1. GaAs in F4̄3m, cubic, interstitial Li at the perfect screw dislocation, Burgers vector 1/2⟨110⟩, line along ⟨110⟩, core structure: glide set, reconstructed with a double period, one defect per 16.0 Å of line: r2SCAN (remark: this method missed its lab check in Si) E_b to the dislocation (E_b > 0 attractive), E_F − E_VBM = 0.14 eV 0.51 eV, E_b to the dislocation (E_b > 0 attractive), E_F − E_VBM = 0.79 eV 1.19 eV
2. GaN in P6₃mc, hexagonal, interstitial O at the core of the pure screw threading dislocation with b = [0001], Burgers vector b = [0001], ξ ∥ [0001], most stable core structure found, defect spacing of 10.4 Å along the dislocation line: r2SCAN (remark: this method missed its lab check in Si; the core shifts or is rebuilt, so it depends on the defects' spacing) binding energy to the dislocation (positive = attractive) for a mid-gap Fermi level, charge state +2 at the core and 0 in the bulk 3.74 eV, binding energy to the dislocation in charge state +2 (positive = attractive) 4.12 eV, binding energy to the dislocation in charge state +1 (positive = attractive) 3.94 eV, binding energy to the dislocation in charge state 0 (positive = attractive) 3.73 eV, binding energy to the dislocation in charge state -2 (positive = attractive) 3.36 eV
3. InP in F4̄3m, cubic, Ga_In substitutional defect at a 30° Shockley partial with P core, Burgers vector 1/6⟨112⟩, line along ⟨110⟩, glide plane (111), core structure: glide set, with its core atoms paired along the line, one defect per 16.7 Å of line: dielectric-dependent r2SCAN hybrid on r2SCAN geometries (remark: the same calculation in r2SCAN missed its lab check in Si) binding energy to the dislocation in charge state 0 (positive = attractive) 0.15 eV
4. SiC in P63mc, Ta on Si's site at the C core of the basal 30° Shockley partial, 4H polytype, Burgers vector 1/3⟨1-100⟩, line along ⟨11-20⟩, glide plane (0001), core structure: glide set, with its core atoms paired along the line, one defect per 12.3 Å of line: HSE06 on r2SCAN geometries (remark: the same calculation in r2SCAN missed its lab check in Si) E_b to the dislocation (E_b > 0 attractive), E_F − E_VBM = 0.46 eV 0.80 eV, E_b to the dislocation (E_b > 0 attractive), E_F − E_VBM = 2.39 eV 2.06 eV
5. Si in Fd3̄m, cubic, oxygen replacing silicon at the Shockley partial of 90° character, Burgers vector 1/6⟨112⟩, line along ⟨110⟩, glide plane (111), core structure: glide set, with the double-period reconstruction, one defect per 15.4 Å of line: dielectric-dependent r2SCAN hybrid on r2SCAN geometries (remark: the same calculation in r2SCAN missed its lab check) binding energy to the dislocation in charge state 0 (positive = attractive) 2.14 eV